crystal  case  theory  remark  interfacial Hf–C contact density (Hf in the film, C in the electrode) [per nm²]  minimum distance between Hf in the film and C in the electrode [Å]  mean interfacial bond length between film Hf and electrode C [Å]  interfacial Zr–Ta contact density (Zr in the film, Ta in the electrode) [per nm²]  minimum distance between Zr in the film and Ta in the electrode [Å]  mean interfacial bond length between film Zr and electrode Ta [Å]
TaC/Hf0.5Zr0.5O2/TaC capacitor (polar Pca2_1 (001) film, (110) electrodes, short-circuited)  8 cation planes thick, ordered alloy, rock-salt TaC strained to fit the film, abrupt single-domain model, polarization counted from cubic fluorite, at the interface that the polarization points toward  r2SCAN+rVV10  not checked against measurements; the film reconstructed here  5.0  2.19  2.32  15.1  2.87  3.32